When a Ga atom (bonded to 4 O at 1.84 to 1.87 Å) (the higher in coupling of 2 such) in low-density a-InGaZnO₄ (ρ = 5.53 g/cm³) (defect-free, quenched sample 4) is calculated with LAK on r2SCAN geometries (remark: such values missed their lab check; a learned potential made the glass; the sign means little, as η is near 1), the ⁷¹Ga NMR quadrupolar coupling parameter C_Q is -10.3 MHz.
We ran HSE06 on r2SCAN geometries on a Ga atom (bonded to 4 O; 3.60 Å from the defect) at interstitial H (charge -1; as H on metal; nearest metals Ga at 1.5 Å, Ga at 3.0 Å, Ga at 3.1 Å, Ga at 3.1 Å and Ga at 3.2 Å) in a-Ga₂O₃ (remark: such values missed their lab check; a learned potential made the glass; usually not the lowest form at this charge) and found that its ⁷¹Ga NMR quadrupolar coupling parameter C_Q is -25.0 MHz.
When a Ga atom (bonded to 4 O at 1.84 to 1.87 Å) (the lower in coupling of 2 such) in amorphous 2:2:1 indium-gallium-zinc oxide (defect-free, quenched sample 8) is calculated with r2SCAN with semicore states (remark: such values missed their lab check; a learned potential made the glass), the ⁷¹Ga NMR quadrupolar coupling parameter C_Q is 7.3 MHz.